DFT results

Formula  Symmetry  System  Functional  Remark  Site spin magnetisation (Voronoi-cell integration) [electrons]
HfO2  Pca21  Ti on Hf's site next to interstitial O, charge -1, spin 1/2, about C1 symmetry, nucleus: Ti with 7 O at 1.86 to 2.44 Å, part of the defect, 2.96 Å from the atom with the most spin  r²SCAN on HSE06 geometries  this charge is never the stable one; the electron may be partly the host's own  -0.015
zincblende Si0.5Ge0.5  -  iron incorporated on the silicon sublattice (Fe_Si), an ordered alloy, charge -2, spin 2, about Td symmetry, nucleus: Ge with 3 Si at 2.38 to 2.39 Å and 1 Fe at 2.43 Å, 2.43 Å from the atom with the most spin, mean of 4 alike  DD-PBE0 on HSE06 geometries  -  0.113
4H-SiC  P63mc  Be on C's site, 4H polytype, charge -1, spin 1/2, on the quasi-cubic site of C, about Cs symmetry, nucleus: Si with 4 C at 1.89 to 1.91 Å, 3.15 Å from the atom with the most spin  r²SCAN on HSE06 geometries  -  0.004
quartz (silica)  P3221  iridium interstitial (Ir_i), charge +2, spin 1/2, about C1 symmetry, nucleus: Ir with 5 O at 2.01 to 2.47 Å, part of the defect and with the most spin  r²SCAN on HSE06 geometries  -  0.836